| Crystal | System | Functional | Length of its H-Si bond to the surface (before the kick) [Å] | Bader charge of the kicked H (before the kick) [e] |
|---|---|---|---|---|
| Si(111), with one H on each top Si atom, then modified (added HF: 1.7 per nm²) | recoil ejection of H from the surface, kick along the outward normal to the H atom, which has 1 H-Si bond to the surface and is outermost, 1.15 nm² cell at 0 K | DFT (r2SCAN) | 1.48 | -0.62 |